Calculated properties

monoclinic VAl2S4 (#12) / DFT-r2SCAN / field gradient Vzz (Al): -0.56 ×10²¹ V/m² / field gradient's asymmetry (Al): 0.42 / quadrupole coupling size (Al): 2.00 MHz / highest NQR line (Al): 0.582 MHz / field gradient Vzz (V): -1.27 ×10²¹ V/m² / field gradient's asymmetry (V): 0.68
tetragonal AlZnIr2 (#123) / DFT-r2SCAN / nearest neighbours (Ir–Al): 2.59 Å / nearest neighbours (Ir–Zn): 2.59 Å